Simulation summary

Q: What does r²SCAN+D3(BJ) give for HgCd2S2Se [Imm2, no. 44]?
A: The electron band mass is 0.08 mₑ.

Q: What does DFT-LDA give for the (100) surface of intermetallic CoCu8 [I4/mmm, no. 139] (11.3 Å film)?
A: The net spin moment is 0.11 μ_B/atom.

Q: What does r²SCAN give for the (100) surface of intermetallic Mg3Ag3Zn2 [Immm, no. 71] (8.3 Å film)?
A: The electron work function is 3.67 eV.

Task: estimate the r²SCAN+D3(BJ) result for a sheet of WMoS3Se [Pmn21] (2 layers).
Answer: cleavage energy Ecl 0.49 J m⁻²

Task: estimate the GGA-PBEsol result for Rb2PoCl6 [I4/m, no. 87].
Answer: polycrystalline shear modulus in the Voigt-Reuss-Hill approximation 3.52 GPa, VRH-averaged elastic modulus E 9.46 GPa, second-order elastic constant C11 18.01 GPa, second-order elastic constant C12 5.62 GPa and second-order elastic constant C13 7.32 GPa

Q: What does GGA-PBEsol give for substitutional antimony on the selenium site (SbSe) (4-fold site) in rubidium thorium silver selenide (Rb2ThAg2Se4) [C2/m, no. 12] (25% Sb)?
A: The calculated gap between the highest occupied and lowest unoccupied levels is 0.000 eV.

Task: estimate the HSE result for a neutral O vacancy (site 1 of 2) in ZnCr2SnO6 [R3] (40-atom cell).
Answer: average nearest-neighbor outward relaxation at the defect site -0.013 angstrom and maximum atomic displacement in the host lattice 0.300 angstrom

Task: estimate the mBEEF result for a neutral lutetium vacancy (VLu) in lutetium aluminum niobium oxide (Lu2AlNbO7) [Cm, no. 8] (33-atom cell).
Answer: cell spin magnetic moment 3 μ_B and largest single-site spin moment (m_max) 0.711 μ_B

Q: What does HSE give for substitutional fluorine on the nitrogen site (FN) in SiN2 [Pa-3, no. 205] (1 in 16)?
A: The calculated largest energy gap near the Fermi level is 5.768 eV and the calculated gap between the highest occupied and lowest unoccupied levels is 5.768 eV.

Q: What does GGA-PBEsol give for Li5C9PO10 [Cm, no. 8] (far pair)?
A: The pair binding energy (negative = bound) is -2.502 eV.

Task: estimate the DFT-LDA result for the (11-20) surface of Li2BaSrSb2 [P-3m1] (12.1 Å film).
Answer: ionization energy 3.77 eV

Q: What does GGA-PBEsol give for a (11-20) film of AuSnAs (about 8 Å thick (on the ordered crystal's own axes), with Hg for the outermost Au)?
A: The mean nearest-neighbour (NN) spacing is 2.695 angstrom, the thickness d from the bottommost to the topmost atom is 6.443 angstrom and the distance from a substituted site to the nearest host atom in the film is 2.765 angstrom.

Q: What does r²SCAN+SOC give for the (010) surface of dimolybdenum carbide (Mo2C) [Pnnm, no. 58] (5.2 Å film) (remark: doubtful: it includes the strain energy of another functional's geometry)?
A: The surface energy is 3.12 J m⁻².

Q: What does PBEsol+DMFT give for Sc2Rh6B [Fm-3m]?
A: The largest paramagnetic-state d-shell local moment at long times is 0.086 μ_B, the maximum instantaneous local moment of a d shell is 1.238 μ_B and the quasiparticle mass renormalisation is 1.136.

Task: estimate the HSE result for the (001) surface of NaCl-type cerium monoxide (14.8 Å film).
Answer: electron work function 2.09 eV

Q: What does GW (G₀W₀@PBEsol) give for the (100) surface of AlB2PAs2 [Imm2, no. 44] (3.5 Å film)?
A: The calculated smallest valence-to-conduction band gap at the same k-point is 2.862 eV.